Calculated properties

a free-standing (001) film of 6 cation layers cut from polar orthorhombic (Pca21) Hf0.5Zr0.5O2, polar axis c, Hf and Zr in alternate planes, 1×2 cell, with 2 × (OH⁻ added on the positive face and H⁺ added on the negative face), doped with 1 La for Hf and 1 F for O per 53 Å² cell, dopants in the outermost cation layer at the polarization's positive face; r2SCAN on r2SCAN+rVV10 geometries (remark: not checked against measurements); La incorporation energy from hexagonal La2O3 and HF with monoclinic HfO2 and H2O formed -2.356 eV per La